Within PBEsol, the (110) surface plane of Al3Cu2Sr4 (space group No. 12) (11.7 Å thin film) is found to have a theoretical Eg of 0.00 eV.

The (100) surface of Ti3CN2 (space group P4/nmm) (4.5 Å film) was studied in HSE06, where its theoretical Eg equals 0.00 eV.

The (11-20) surface plane of RuTi4 (space group No. 166) (6.6 Å thin film) was studied in HSE06, where its theoretical Eg equals 0.00 eV.

A film, in (10-10) orientation, of Ga2Pd2ScLa (approx. thickness 12 Å, Al instead of the outermost Ga) was studied in PBEsol+DMFT, where its theoretical Eg equals 0.00 eV.

Within HSE06, a film, in (010) orientation, of BiRh6Mg5 (thickness ≈ 13 Å, indexed as {110} in the underlying cubic cell, Zn substituted for the outermost Mg) is found to have a theoretical Eg of 0.00 eV.

Within r2SCAN, the (11-20) surface plane of MnAgSe2 (space group No. 160) (5.5 Å thin film) (remark: not the ground state) is found to have a theoretical Eg of 0.00 eV.

The (0001) surface plane of Al4Co2Ir (space group No. 166) (6.5 Å thin film) was studied in HSE06, where its theoretical Eg equals 0.00 eV.

A film, in (10-11) orientation, of YSi2 (yttrium disilicide) (approx. thickness 8 Å, Ge instead of the outermost Si) was studied in HISS, where its theoretical Eg equals 0.00 eV.

Within HSE06, Ag4Pt7 (space group No. 12) is found to have a theoretical Eg of 0.00 eV.

IrAgRu10Mo2W2 (space group No. 44) was studied in BEEF-vdW, where its theoretical Eg equals 0.00 eV.

Within HSE06, FeSc2Si2 (space group No. 12) is found to have a theoretical Eg of 0.00 eV.

Within PBEsol, the (110) surface plane of MgSr4Ba5 (space group No. 123) (12.3 Å thin film) is found to have a theoretical Eg of 0.00 eV.

Within PBEsol, the (110) surface plane of Ni3Pd (space group No. 123) (7.3 Å thin film) is found to have a theoretical Eg of 0.00 eV.

MgCs2Cl4 (space group No. 139) was studied in N12-SX, where its theoretical Eg equals 6.31 eV.

FeTiSi (space group No. 62) was studied in r2SCAN, where its theoretical Eg equals 0.00 eV.

Within HSE06, ZnLiRbO2 (space group No. 12) is found to have a theoretical Eg of 3.81 eV.